Calculated properties

At the MACE-MPA-0 (machine-learned potential) level, AuScHg (Cmcm, #63) shows a GH of 29.34 GPa, a Hill Young's modulus EH of 78.99 GPa, a relative energy E_rel (reference: P-62m structure) of -53.76 meV per atom, a Poisson's ratio (Voigt–Reuss–Hill average) of 0.346, a polycrystalline longitudinal elastic wave velocity vl of 3.225 km/s and a speed of sound (shear waves, polycrystal) of 1.565 km/s.
At the r²SCAN level, Tl2CaSr2As4 (C2/m, #12) shows a mean Tl-site bond distance (CN = 4) of 2.815 Å.
At the HSE06 level, Al3PtIrMo3 (P3, #143) (P3 atomic arrangement with 58% mixed pairs) (remark: doubtful: it includes the strain energy of another functional's geometry) shows a ΔE vs. R3 order of -7.737 meV per atom.
At the PBEsol level, Y3P2Bi (P-3m1, #164) (external pressure of 4 GPa) shows a cell volume per atom of 23.3 Å^3/atom.
According to PET-OMAD-S (machine-learned potential), AgNaC2 (P4_2/mmc, #131) has a ΔEf of 0.63 eV/atom.
At the SCAN+rVV10 level, AsS (Fm-3m, #225) shows a ΔEf of 0.15 eV/atom. When AsS (α, realgar, P21/c) is measured, the formation enthalpy is -31.8 kJ/mol (298.15 K).
At the r2SCAN+rVV10 level, C2H7N3S2 (P-1, #2) shows a cell volume per atom of 9.6 Å^3/atom.
At the optB88-vdW level, AuGe4 (Ccce, #68) shows a cell volume per atom of 20.7 Å^3/atom.
At the HSE06 level, Ni2Pt5Co2Pd (P2/m, #10) (uniaxial strain ε = -1% along [100]) shows a net magnetization of 0.92 μ_B/atom.
According to PBEsol, HgNa2SiS3Se (Cm, #8) (remark: doubtful) has a reciprocal of the direction-averaged inverse hole effective mass of 1.082 mₑ.
According to r²SCAN, PdNi5Si3 (Amm2, #38) has a ΔEf of -0.50 eV/atom.
At the PBEsol level, TiCuCdSe4 (I-4, #82) shows a ΔEf of -0.47 eV/atom.
According to EAM (force field), AgCu7 (Fm-3m, #225) has a cell volume per atom of 12.7 Å^3/atom.
According to r²SCAN, VTa2HfO8 (C222, #21) has a maximum first-shell bond length around oxygen of 2.194 Å.
At the HSE06 level, ordered Ge1.5Si0.5C (Cm, #8) (external pressure of 2.5 GPa) shows a theoretical bandgap energy of 0.00 eV.
According to r²SCAN, Pb3Ni2IrLa3 (P-62m, #189) ((0001)-plane biaxial strain: -0.75%) has a density of states within about 0.2 eV of the Fermi energy of 0.450 states/eV per atom, a strain energy Es of 1.020 meV per atom and an average in-plane stress (tensile positive) of -0.943 GPa.